DFT results

As2Se5 (Ama2)
functional: r2SCAN+rVV10
magnetic moment: 0.0 μ_B/atom

Pb2NiTeO6 (C2/m)
functional: HSE06 hybrid DFT
magnetic moment: 0.0 μ_B/atom

MgNi2Sb (Fm-3m)
functional: r2SCAN meta-GGA
magnetic moment: 0.0 μ_B/atom

Fe2NiPt (P4/mmm)
functional: r2SCAN meta-GGA
magnetic moment: 1.8 μ_B/atom

Pt4SeS3 (P-4m2)
functional: r2SCAN meta-GGA
magnetic moment: 0.0 μ_B/atom

LaSbSiO6 (P-6c2)
functional: r2SCAN meta-GGA
magnetic moment: 0.0 μ_B/atom

TlBaPrSc2Se2S4 (Cc)
functional: r2SCAN meta-GGA
remark: 4f moments left out
magnetic moment: 0.0 μ_B/atom

Sc3O (P6_322)
functional: r2SCAN meta-GGA
remark: the magnetic order is undecided
magnetic moment: 0.0 μ_B/atom